Calculated properties

compound  space group  system  method  remark  result
Ti4CuBi2  I4/mcm  (101) surface, 10.9 Å film  HSE06  -  calculated bandgap energy 0.00 eV
Mg2ZnCdS4 (magnesium zinc cadmium sulfide)  Cm  -  HSE06  -  calculated density 3.252 g/cm^3; mean NN distance 2.407 Å; a-axis length 13.01 Å; b 8.013 Å; c 9.516 Å; conventional unit-cell parameter β 133.1 degrees
FePd2Cu intermetallic  P4/mmm  -  SevenNet-0 (machine-learned potential)  doubtful: it relaxed to a cell whose proportions differ from the given one's by over 8%  GH 30.22 GPa; Hill-averaged Young's modulus 84.48 GPa; C11 180.7 GPa; C12 140.2 GPa; C13 134.5 GPa; C33 130.5 GPa
V2MnCo9  P4/mmm  Fe substituting for Co (site 1 of 4), 11.1% Fe  LDA (VWN)  doubtful: the run may have ended in a false, metastable or unconverged electronic or spin state  total spin magnetic moment of the cell 0.000 μB; maximum atom-resolved spin moment 0.000 μB
V2WFe4Ga intermetallic  Pmmm  -  r2SCAN  doubtful  volume per atom 13.0 Å³/atom
Sr2RhPt3Si4 (strontium rhodium platinum silicide)  P-4m2  neutral Pt self-interstitial (Pt_i), 30-atom supercell, referenced to the pure elements  r2SCAN  -  defect formation enthalpy ΔHf 1.60 eV
Zn3Cd2S4Se  Imm2  -  PBEsol  -  lowest zone-centre optic mode frequency (negative when imaginary) 42.36 cm-1
Sn2ReWS6Se2  Cm  -  r2SCAN+D3(BJ)  -  calculated density 6.244 g/cm^3; mean NN distance 2.449 Å; a-axis length 24.76 Å; b 3.359 Å; c 6.309 Å; conventional unit-cell parameter β 103.9 degrees